Computed values

[HSE06] BaMoSe3 in P63/mmc, #194 (remark: doubtful: it includes the strain energy of another functional's geometry): formation enthalpy = -1.17 eV/atom
[r2SCAN] CrW3C2N2 in P-6m2, #187: formation enthalpy = -0.19 eV/atom
[PET-OMat-S (machine-learned potential)] Ti6Cd2P in P-62m, #189: formation enthalpy = -0.30 eV/atom
[PBEsol] Pt2CuAl in P4/mmm, #123: formation enthalpy = -0.71 eV/atom
[PBEsol] TaIr2Al5 in I4/mmm: formation enthalpy = -0.58 eV/atom
[LDA] Y3ScO6 in R-3 (remark: doubtful: it includes the strain energy of another functional's geometry): formation enthalpy = -3.95 eV/atom
[PBEsol] Sr4BaS5 in I4/mmm, #139: formation enthalpy = -2.17 eV/atom
[HSE06] Rh5GaP in P4/mmm: formation enthalpy = -0.63 eV/atom
[PBEsol] Sc2Co3Al in P63/mmc, #194: formation enthalpy = -0.47 eV/atom
[LDA] FeCo3 in I4/mmm, #139 (remark: doubtful: it includes the strain energy of another functional's geometry): formation enthalpy = 0.09 eV/atom
[SCAN+rVV10] Zn3SiSe2F6 in P-3m1, #164: formation enthalpy = -2.06 eV/atom
[r2SCAN+D3(BJ)-ATM] Al3NbO7 in Pnma, #62: formation enthalpy = -2.90 eV/atom